Q: What does DFT (PBE) give for a sulfur-for-arsenic substitution in InGa₂P₂As (I-4m2, no. 119) (1 in every 5 substituted)?
A: The substitutional energy is 0.34 eV.

Task: estimate the DFT (PBE) result for an indium-for-mercury substitution in CdHgTe₂ (R3m, no. 160) (1 in every 7 substituted) (remark: doubtful).
Answer: substitutional energy -0.21 eV

Q: What does DFT (PBE) give for an oxygen-for-nitrogen substitution in Hf₂CN (R-3m, no. 166) (1 in every 7 substituted)?
A: The substitutional energy is -1.51 eV.

Task: estimate the PET-OMAD-S (machine-learned potential) result for Al substituting for Zn (site 2 of 3) in CdZn3O4 (R3m) (1 in 12).
Answer: substitutional energy -3.27 eV

Q: What does DFT (r2SCAN) give for an indium-for-tin substitution (site 3 of 4) in SnSi₂ (Cm, no. 8) (1 in every 12 substituted)?
A: The substitutional energy is 0.20 eV.

Q: What does vdW-DF-cx give for Te substituting for Se (site 6 of 6) in HfZrSnSe6 (P3m1) (1 in 24) (remark: doubtful: it includes the strain energy of another functional's geometry)?
A: The substitutional energy is 0.83 eV.

Task: estimate the r2SCAN+rVV10 result for an arsenic-for-tellurium substitution (site 1 of 2) in a sheet of GeSb₂Se₂Te₂ (1 in every 8 substituted).
Answer: substitutional energy 0.51 eV

Task: estimate the SevenNet-l3i5 (machine-learned potential) result for a nickel-for-cobalt substitution in A15 V₃Co (1 in every 8 substituted).
Answer: substitutional energy 0.09 eV

Q: What does SevenNet-l3i5 (machine-learned potential) give for a tin-for-gallium substitution (site 2 of 2) in InGaAlAs₃ (Cm, no. 8) (1 in every 6 substituted)?
A: The substitutional energy is 0.65 eV.

Task: estimate the DFT (PBE) result for an aluminum-for-tin substitution in half-Heusler ZrPdSn (1 in every 8 substituted).
Answer: substitutional energy 0.78 eV

Q: What does DFT (r2SCAN) give for an antimony-for-germanium substitution (site 4 of 4) in Pt₂GeSi (Pm, no. 6) (1 in every 8 substituted)?
A: The substitutional energy is 0.94 eV.

Q: What does PET-OMAD-S (machine-learned potential) give for a magnesium-for-indium substitution in InLiO (Cmmm, no. 65) (at a (110) biaxial strain of -0.8% (ordered structure's axes), site fraction 1/8)?
A: The substitutional energy is -1.15 eV.